DFT results

1. wurtzite ZnO in P63mc, Ru on Zn's site, charge +1, spin 5/2, about C3v symmetry, nucleus: Zn with 4 O at 1.95 to 2.01 Å, 3.3 Å from the atom with the most spin, mean of 6 alike: PBEsol on HSE06 geometries eQV_zz/h (⁶⁷Zn) 10.7 MHz, Voronoi spin population of the atom 0.016 electrons